Computed values

the elementary step BH₃* → BH₂* + H* on (CH₃)₃CN-covered Mo(321) with 3.0 preadsorbed (CH₃)₃CN per nm² (simulation cell of 1.67 nm² in the surface plane) was studied in optB88-vdW//rev-vdW-DF2 (remark: the same calculation in rev-vdW-DF2 missed its lab check on clean surfaces' barriers; the layer rearranges into a lower form than its reference; the layer has a lower arrangement that the search missed; counts from the reactant's rearranged layer; the search may have missed a lower arrangement of the layer), where its activation barrier from the adsorbed reactant equals 0.03 eV and its reverse activation barrier from the separately adsorbed products equals 0.74 eV.

Within optB88-vdW//rev-vdW-DF2, SiH₃Cl* → SiH₂Cl* + H* on Si-terminated NbSi₂(10-12) with 13.7 Si/nm² preadsorbed (simulation cell of 1.53 nm² in the surface plane) (remark: the same calculation in rev-vdW-DF2 missed its lab check on clean surfaces' barriers; the layer has a lower arrangement that the search missed) is found to have an activation barrier from the adsorbed reactant of 0.66 eV and an energy of the transition state relative to the gas-phase reactant of 0.19 eV.

Within r2SCAN+rVV10//rev-vdW-DF2, dissociative loss of acac from Al(acac)I2* to AlI₂* and acac* on the Al-terminated NiAl(100) face (acac: acetylacetonate) (remark: the same calculation in rev-vdW-DF2 missed its lab check; a lower path, on which other bonds change too, may exist; only an estimate, as no saddle converged) is found to have an activation barrier from the adsorbed reactant of 1.19 eV and an energy of the transition state relative to the gas-phase reactant of -2.84 eV.

Within rev-vdW-DF2, the dissociation of adsorbed IrCl(CO)₃ into adsorbed Ir(CO)₃ and Cl on Si-precovered Ir(111) (7.8 Si atoms per nm²) (simulation cell of 1.03 nm² in the surface plane) (remark: this method missed its lab check on clean surfaces' barriers; a bond is so stretched that an adsorbate may be little more than its pieces; it may split as it lands; the surface itself rearranges) is found to have an activation barrier from the adsorbed reactant of 0.01 eV.

the reaction CH3NH2* → CH2NH2* + H* on Al-terminated Ni2Al3(10-11) was studied in r2SCAN+rVV10//rev-vdW-DF2 (remark: the same calculation in rev-vdW-DF2 missed its lab check), where its activation barrier from the adsorbed reactant equals 1.40 eV and its energy of the transition state relative to the gas-phase reactant equals -0.02 eV.

Within rev-vdW-DF2, the reaction CH3OH* → CH2OH* + H* on Ru(0001) precovered with 5.9 CH3 per nm² (1.02 nm² cell) (remark: this method missed its lab check on clean surfaces' barriers) is found to have an activation barrier from the adsorbed reactant of 0.71 eV, a reverse activation barrier from the separately adsorbed products of 0.98 eV and an energy of the transition state less that on the clean surface, both relative to the gas of 0.35 eV.

the reaction AlH(CH₃)₂* → AlH(CH₃)* + CH₃* on Al-terminated RuAl(100) whose surface already holds 11.2 CO per nm² (simulation cell of 1.07 nm² in the surface plane) was studied in optB88-vdW//rev-vdW-DF2 (remark: the same calculation in rev-vdW-DF2 missed its lab check on clean surfaces' barriers; an adsorbed state may be short-lived; the layer rearranges into a higher form than its reference, and a lower one may exist; the barrier may be too low, as DFT didn't follow the whole path), where its activation barrier from the adsorbed reactant equals 2.11 eV.

Within optB88-vdW//rev-vdW-DF2, the reaction AlCpCl* → Al(Cp)* + Cl* on Al/Cu-terminated η2-CuAl(001) (axes b < c < a) (remark: the same calculation in rev-vdW-DF2 missed its lab check) is found to have an activation barrier from the adsorbed reactant of 0.23 eV.